When Mo(CH2CHCH2)(ad) + H(ad) → Mo(ad) + CH3CHCH2(ad) on Mo(321) is calculated with harmonic transition-state theory on rev-vdW-DF2 (remark: this method missed its lab check on barriers; the saddle is only one stage's, and another may be higher; DFT didn't follow the whole path), the common logarithm of the rate constant of the forward reaction in s⁻¹ per site, at 200 °C and unit coverages is 0.6, the common logarithm of the rate constant of the forward reaction in s⁻¹ per site, at 300 °C and unit coverages is 2.9, the common logarithm of the rate constant of the forward reaction in s⁻¹ per site, at 400 °C and unit coverages is 4.5 and the lg(k_rev/s⁻¹) at 300 °C, site-normalised, unit coverages is 10.1.
We ran harmonic transition-state theory on rev-vdW-DF2 on the reaction Ru(CH3)Cp(CO)2* → RuCp(CO)2* + CH3* on Ru(0001) (remark: this method missed its lab check on barriers; it probably has a faster way to split) and found that its decadic logarithm of the forward rate coefficient in s⁻¹ at 200 °C is 9.2, its decadic logarithm of the forward rate coefficient in s⁻¹ at 300 °C is 9.9, its decadic logarithm of the forward rate coefficient in s⁻¹ at 400 °C is 10.4, its lg(k_rev/s⁻¹) at 300 °C, site-normalised, unit coverages is -1.7 and its base-10 logarithm of the reactive sticking coefficient at 300 °C is 0.0.